Calculations on B diffusion along the Σ11 (332)[1-10] symmetric tilt grain boundary in bcc Mo with GGA-PBEsol (remark: the same calculation in r2SCAN missed its lab check) yield an energy of the substitutional B above the most stable state of B there of 0.89 eV and an energy of the interstitial B above the most stable state of B there of 0.00 eV.
Calculations on N2O on chlorinated monoclinic HfO2(-111) with 2.3 terminal and 6.9 bridging Cl per nm² (adsorbed without dissociation, 0.76/nm²) with RPBE-D3//r2SCAN+rVV10 (remark: not checked against measurements) yield an adsorption energy (negative if bound) of -0.19 eV.
Calculations on Zn on Mo's site in MoN (Pnma) with optB86b-vdW on r2SCAN geometries (remark: not checked against measurements; the perfect host can distort, which makes this less sure) yield a solution energy (against bulk Zn and bulk Mo) of 1.54 eV.
With transition-state theory on r2SCAN+rVV10, we obtain for the reaction Sr-O + H2 → Sr-H + H-O of one molecule with one Sr-O bond in SrTiO3 glass (at one typical 2.36 Å bond of the attacked SrO8 unit, leaving-group O attached to 1 Ti and 3 Sr, its other bonds at 102°, 110° and 118° to this one) (remark: not checked against measurements; a learned potential made the glass; other bonds change too; the search is unsure in glasses with a metal; reducing the cations instead may be far more favourable; the attacked bond doesn't fully break; no tunnelling or back reaction) a log10 of the rate per bond in s⁻¹ (in equilibrium with the gas at 1 bar, 400 °C) of -7.2 and a log10 of the rate per bond in s⁻¹ (in equilibrium with the gas at 1 bar, 900 °C) of -1.3.
With LAK on r2SCAN geometries, we obtain for a Ga atom (bonded to 4 O; to 5 O without the defect; 2.39 Å from the defect) at an O vacancy holding one H (charge +1; as H on metal; the missing O was bonded to 2 In and 2 Ga; nearest metals Ga at 2.1 Å, In at 2.2 Å, Ga at 2.4 Å, In at 2.9 Å and In at 3.4 Å) in amorphous In-Ga oxide (In:Ga = 1:1) (remark: such values missed their lab check; a learned potential made the glass; the structure isn't a minimum in HSE06) a quadrupole coupling C_Q of ⁷¹Ga of 13.4 MHz.
Calculations on an O atom (bonded to 4 In; 3.34 Å from the defect) at an O vacancy (charge 0; the missing O was bonded to 4 In; nearest metals In at 1.8 Å, In at 2.1 Å, In at 2.3 Å, In at 2.7 Å and Ga at 3.7 Å) in amorphous In-Ga-O with In:Ga = 2:1 with HSE06 on r2SCAN geometries (remark: such values missed their lab check; a learned potential made the glass) yield a quadrupole coupling C_Q of ¹⁷O of 2.32 MHz.
Calculations on B on Ga's site next to a vacancy of As in zinc-blende GaAs (F-43m) (charge 0, spin 1/2, about Cs symmetry, nucleus: Ga with 4 As at 2.44 to 2.49 Å, 3.9 Å from the atom with the most spin, mean of 2 alike) with HSE (remark: this charge is never the stable one; the isotropic part lacks core polarization) yield an isotropic ⁶⁹Ga hyperfine coupling a of 57.6 MHz and an axial ⁶⁹Ga hyperfine coupling b (A∥ = a + 2b) of 1.45 MHz.
With DD-r2SCAN + one-dimensional multiphonon theory with HSE06 coupling, we obtain for S on O's site next to a vacancy of Ga in β-Ga2O3 (C2/m) (on the Ga site with 4 O neighbours at a mean 1.84 Å and the O site with 3 Ga neighbours at a mean 1.87 Å, net spin 0 μB at charge +1 and 1 μB at charge 0) (remark: one charge is never the lowest (negative U); the same atoms are lower as another defect; a lower electronic state was found; it has rearranged away from the named sites; from an extrapolated curve; other routes probably dominate; such values missed their lab check badly, and real capture can be far faster) a direct multiphonon capture cross-section at 300 K (electron capture at charge +1) of 4.5e-21 cm².
With ωB97X-D3(BJ), we obtain for the reactant complex of the gas-phase protolysis Sc(MeCp)3 + HCOOH → Sc(HCOO)(MeCp)2 + MeCpH (singlet; MeCpH: 1-methylcyclopentadiene) an entropy at 298 K and 1 bar relative to the separated reactants of -170.6 J/(mol K) and a total Hirshfeld charge on the first reactant's atoms of -0.14 e.
With optB88-vdW on rev-vdW-DF2 geometries, we obtain for an ordered monolayer of the phosphonic acid C6H7O3P (R-PO(OH)2 → RPO3H* + ½ H2, R = phenyl) on bare ZrN(100) (remark: this kind of calculation missed its lab check) a packing density with the lowest energy per molecule (out of 3.18, 3.82 and 4.77) of 3.82 molecules/nm².
With r²SCAN, we obtain for diffusion of the interstitial N along the coincidence interface of Al3Sc(111) with Ti(0001) (1:4 lattice match, 0° rotation, strains of -1.6% and -1.6% in Ti) (remark: this method missed its lab check; an idealized interface; the defect probably lies lower away from the interface) a segregation energy from the same defect in bulk Al3Sc (negative if bound) of -1.71 eV.
With RPBE//rev-vdW-DF2, we obtain for SiH3SiHSiH3 adsorbed on Si-terminated IrSi(011) (axes b < a < c) precovered with 4.4 PF3 per nm² (1.57 nm² cell) (remark: the same calculation in rev-vdW-DF2 missed its lab check on clean surfaces; an adsorbate has partly split) a formation energy (against SiH4(g) and H2(g)) of 1.34 eV.
With rev-vdW-DF2, we obtain for interstitial P in the subsurface of Si-terminated Mo3Si(110) (P: 1.5 at./nm², strongest-binding site ≤ 2.15 Å deep) (remark: this method missed its lab check on pure metals; a host atom moved far off its site; metastable, as a structure with a displaced host atom lies lower) an absorption energy (P taken from gaseous PH3 minus 3/2 H2, negative if exothermic) of 1.54 eV and an energy relative to P on the surface of 2.89 eV.
Calculations on Hf in place of one Ti atom 4.2 Å below the TiN(100) surface with rev-vdW-DF2 (remark: this method missed its lab check on pure metals) yield a substitution energy (Hf taken from solid Hf, Ti returned to solid Ti) of 0.26 eV.
Calculations on initially unpassivated rhodium (111) surface with bromine adsorbed to an areal density of 8.0 atoms/nm² (cell area 0.75 nm²) with RPBE//r2SCAN+rVV10 (remark: r2SCAN+rVV10 missed its lab check on level shifts; r2SCAN+rVV10's magnetism here may be an artefact) yield a work function of 4.99 eV and a change in work function from the unmodified surface of 0.00 eV.
Calculations on the reaction [Pt(OH)4(H2O)2] + CH3N5 ⇌ [Pt(CH3N5)(OH)4(H2O)] + H2O in aqueous solution (ligand, in any protonation state: 5-aminotetrazolate) with LC-ωPBE-D3(BJ)/SMD//B3LYP-D4 with no outer waters (remark: not checked against measurements, and ωB97M-V/SMD's mean absolute error on binding constants is 9.3 log units) yield a log10 of the equilibrium constant at 25 °C of 9.6.
With RPBE//r2SCAN+rVV10, we obtain for the reaction O-H* + GeCl4 + pyridine → O-GeCl3* + pyridine·HCl (first ligand exchange) on (101)-oriented alpha-cristobalite SiO2 with a silanol number of 4.9 OH/nm2 (all single silanols) (simulation cell of area 1.63 nm²) (remark: r2SCAN+rVV10 missed its lab check on barriers) an activation barrier (from the adsorbed state) of 0.67 eV, a transition-state energy (relative to the separated reactants) of 0.80 eV, a reverse barrier (from an intermediate) of 0.72 eV and an overall barrier (largest rise from any state to a later one, desorption included) of 0.80 eV.
Calculations on a carbon substitutional on lanthanum (CLa) in hexagonal lanthanum oxide (charge +1, at a 4-fold site of O, 4-fold site of O and a 4-fold site of O, C1 symmetry, local vibrational mode: the 5th highest of 6, mostly of atoms other than the defect's C) with r²SCAN (remark: the structure may be metastable in r2SCAN) yield a share of the mode's kinetic energy (on an O 1.30 Å from the defect's C, the higher in share of 2 such) of 0.36, a share of the mode's kinetic energy (on an O 1.30 Å from the defect's C, the lower in share of 2 such) of 0.32, a share of the mode's kinetic energy (on an O 1.31 Å from the defect's C) of 0.25 and a share of the mode's kinetic energy (on the defect's C) of 0.07.
Calculations on Nb_1 on monolayer MoSe2 with r2SCAN+rVV10 (remark: this method missed its lab check on barriers) yield a hopping diffusion barrier in the easiest direction of 0.580 eV.
Calculations on an O atom (bonded to 2 In, 1 Ga and 1 Zn; 2.90 Å from the defect) at an O vacancy holding one H (charge -1; as H on metal; the missing O was bonded to 3 In and 1 Ga; nearest metals Ga at 2.0 Å, In at 2.3 Å, In at 2.3 Å, In at 2.4 Å and Ga at 2.8 Å) in amorphous oxide with a metal composition of In:Ga:Zn = 2:3:1 with r²SCAN (remark: such values missed their lab check; a learned potential made the glass; it may ionize in a larger cell; metals trap two of the electrons, and in HSE06 such forms are almost never as stable as charge +1; includes a lasting rearrangement of the glass) yield a quadrupole coupling C_Q of ¹⁷O of 3.40 MHz and a field-gradient asymmetry η of 0.75.
Calculations on the gas-phase ligand exchange PtH(MeCp)(CH3)2 + AlH3 → PtH2(MeCp)(CH3) + AlH2(CH3) with ωB97X-D3(BJ) yield a Pt-H distance (new bond in the first product) of 1.55 Å, a Pt-H Mayer bond order (new bond in the first product) of 0.87, a Hirshfeld charge on the Pt in the first product of 0.34 e, a Al-C distance (new bond in the second product) of 1.95 Å, a Al-C Mayer bond order (new bond in the second product) of 1.07 and a Hirshfeld charge on the Al in the second product of 0.52 e.
Calculations on a C atom (bonded to 3 H and N; C-N 1.46 Å) of intact adsorbed Sn(NMe2)4 on bare (-111) surface of monoclinic ZrO2 (at a coverage of 0.75/nm²) with r2SCAN on r2SCAN+rVV10 geometries yield a Bader charge of C (ground state) of 0.31 e, a Bader charge of C (with the core hole, counting its charge) of -0.79 e and an adsorbate's gain of Bader electrons with the core hole (which overstates the charge transfer) of 0.17.
With LAK on r2SCAN geometries, we obtain for an H atom (neighbours Zn at 1.63 Å (which has 3 O), Ga at 1.78 Å (4 O); nearest O at 2.48 and 2.54 Å; H at 1.60 Å) at an O vacancy holding two H (charge +2; as one H on metal and a hydroxyl; the missing O was bonded to 1 In, 1 Ga and 1 Zn; nearest metals Zn at 1.9 Å, Ga at 1.9 Å, In at 2.3 Å, Ga at 3.3 Å and In at 3.7 Å) in amorphous In-Ga-Zn oxide (In:Ga:Zn = 3:2:1) (remark: such values missed their lab check, which had only other elements; a learned potential made the glass) a quadrupole coupling C_Q of ²H of 0.079 MHz and a field-gradient asymmetry η of 0.26.
With HSE, we obtain for a complex of a fluorine substitutional on oxygen and an aluminum substitutional on titanium (FO–AlTi) in rutile (titanium dioxide) (charge +1, spin 1/2, about C1 symmetry, nucleus: Al with 5 O at 1.85 to 1.94 Å and 1 F at 1.92 Å, part of the defect, 1.94 Å from the atom with the most spin) (remark: the sign means little, as η is near 1) a quadrupole coupling eQVzz/h of ²⁷Al of 3.76 MHz and a field-gradient asymmetry η of 0.97.